Computed values

r²SCAN run on Cr(Se2O5)(SeO4) [Cc, No. 9] finished: mean Cr Bader volume = 6.8 Å3, mean Se Bader volume = 13.8 Å3, mean O Bader volume = 15.2 Å3
r²SCAN run on Mo2IrPt [Pmm2, No. 25] finished: partial DOS of Mo 4d states at EF per eV and Mo atom = 0.61, partial DOS of Ir 5d states at EF per eV and Ir atom = 0.33, partial DOS of Pt 5d states at EF per eV and Pt atom = 0.24
r²SCAN run on Cr2MnGaN [Pmm2, No. 25] finished: highest spin moment in any atom-centred sphere = 3.12 μ_B
r2SCAN+U run on KNaMnO2 [Cccm, No. 66] finished: E_above_hull = 0.0 meV per atom, density ρ = 3.20 g cm⁻³